Calculated properties

cubic PtAl2 (platinum dialuminide) (Fm-3m), cubic fluorite, compressed along [110] with the remaining strain components free to relax by GGA-PBEsol (remark: past the first instability in r2SCAN) → true compressive stress at 6% compression 3.63 GPa, true compressive stress at 6.6% compression 3.70 GPa, true compressive stress at 7% compression 3.69 GPa, true compressive stress at 7.5% compression 3.56 GPa, true compressive stress at 8% compression 3.40 GPa
cubic CoAl (cobalt monoaluminide) (Pm-3m), under uniaxial compression along [100], all other stress components relaxed by GGA-PBEsol (remark: past the first instability in r2SCAN) → true compressive stress at 8% compression 28.2 GPa, true compressive stress at 10% compression 38.3 GPa, true compressive stress at 12% compression 49.6 GPa, true compressive stress at 14% compression 62.5 GPa, true compressive stress at 16% compression 76.1 GPa, true compressive stress at 18% compression 89.1 GPa